crystal; symmetry; case; theory; result
AlGe2Nd; P-3m1; -; MACE-MPA-0 (machine-learned potential); volume per atom 22.5 Å3/atom
Ag2CaSe2(11-20) slab; P-3m1; 4.3 Å thick; HSE06; surface energy 0.43 J/m^2